| Compound | System | Method | Remark | Result |
|---|---|---|---|---|
| gaseous Fe(chd)(CO)2 | name: dicarbonyl(1,3-cyclohexadiene)iron | B2GP-PLYP-D3(BJ)//ωB97X-D3(BJ) | not checked against measurements; a ground state's spin is unsure; spin-contaminated | vertical electron affinity 1.29 eV |
| amorphous In-Ga-Zn oxide (In:Ga:Zn = 3:2:1) | In atom (bonded to 5 O; to 6 O without the defect; 2.38 Å from the defect) at an O vacancy (charge +2; the missing O was bonded to 3 In and 1 Ga; nearest metals Ga at 2.1 Å, In at 2.3 Å, In at 2.4 Å, In at 2.8 Å and Zn at 2.9 Å) | r2SCAN | such values missed their lab check, which had only other elements; a learned potential made the glass; includes a lasting rearrangement of the glass | ¹¹⁵In NQCC (C_Q) 207 MHz; η (EFG) 0.31 |
| gas-phase electron-impact dissociative ionization e + CHBrI₂ → CHI₂⁺ + Br + 2e | - | r2SCAN-D4//ωB97X-D3(BJ) | - | E_th (thermochemical, 0 K) 10.14 eV |
| bare Ru(0001) substrate | ordered monolayer of the phosphonic acid C4H11O3P (R-PO(OH)2 → RPO3* + H2, R = butyl), 3.97 molecules per nm², 1 per cell | optB88-vdW on rev-vdW-DF2 geometries | not checked against measurements; noisy by about 0.05 eV | WF of the uncoated surface 5.32 eV |
| amorphous SiO2 with 4.1 OH per nm² | MoO2Cl2 adsorbed on a full inhibitor layer of acetic acid (bound by AcOH + OH* → C2H3O2* + H2O; 3.4 per nm²), 1.45 nm² cell, gas at 10 Pa | transition-state theory on r2SCAN+rVV10 | not checked against measurements; one patch of a glass that a learned potential made; the slab has a lower form; with estimated vibrations | common logarithm of the fraction of sites occupied by the intact molecule at equilibrium at 400 °C, disregarding reactions -7.8 |
| amorphous In-Ga-Zn oxide (In:Ga:Zn = 10:1:1) | In atom (bonded to 6 O at 2.08 to 2.32 Å), defect-free, quenched sample 2 | r2SCAN | such values missed their lab check, which had only other elements; a learned potential made the glass | ¹¹⁵In NQCC (C_Q) 250 MHz; η (EFG) 0.75 |
| amorphous In-Ga oxide (In:Ga = 1:1) | hydroxyl's O at interstitial H (charge +1) | r2SCAN with half a core hole | such values missed their lab check; a learned potential made the glass; some sites include a lasting rearrangement of the glass | O K-edge XAS leading-edge position at a cross section of 0.25 Mb, averaged across the 3 absorbing atoms each bonded to 3 In, with 1 eV broadening and energies calibrated to the measured ZnO peak 533.30 eV; mean O K-edge leading-edge position at 0.25 Mb for the 4 sites with 1 In and 1 Ga in the first coordination shell (1 eV broadening, calibrated to the experimental ZnO peak position) 532.99 eV; centroid of the O K-edge X-ray absorption spectrum between 528 and 548 eV, broadened by 1 eV, aligned to the experimental peak of ZnO and averaged over 16 sites 540.17 eV; lowest of 16 site-resolved oxygen K-edge absorption centroids (taken from 528 to 548 eV, spectra broadened by 1 eV and calibrated to the experimental ZnO peak) 539.59 eV; O K-edge absorption centroid (528–548 eV, 1 eV broadening, calibrated to the measured ZnO peak, maximum over 16 sites) 540.56 eV; site-to-site variation (1σ) in the O K-edge XAS centroid energy across 16 sites 0.30 eV |
| gas-phase dissociation MnMe(CO)3⁺ → Mn(CO)3 + CH3⁺ | - | ωB97M-V//ωB97X-D3(BJ) | not checked against measurements; far from the other functionals; a ground state's spin is unsure | dissociation energy D_0 5.49 eV |